{"compound": "In_Hf near the a-HfO2/a-In3GaZn2O8 interface", "system": "a-HfO2 side, 5.6 Å from interface 2, site with 6 O nearest neighbors", "method": "r²SCAN", "remark": "one site in one model; involves a charge at which the stack's own anions bond to each other; the same calculation in HSE06 missed its lab check", "E_t − E_v (+1/-1), a-In3GaZn2O8 [eV]": 0.41}